Within ωB97X-D3(BJ), the gas-phase ligand-exchange reaction SiBr2(CH3)2 + Al(CH3)3 → SiBr(CH3)3 + Al(CH3)2Br is found to have a bond length r(Si–Br) (reactant 1, reacting bond) of 2.22 Å, a first-reactant Mayer bond order for the Si–Br bond that undergoes reaction of 1.14, a q(Si) (Hirshfeld, reactant 1) of 0.34 e, a r(Al-C) for the reacting bond of reactant 2 of 1.96 Å, a Mayer bond order of the reacting Al-C bond in the second reactant of 1.05 and a net atomic charge of Al in the second reactant from Hirshfeld analysis of 0.59 e.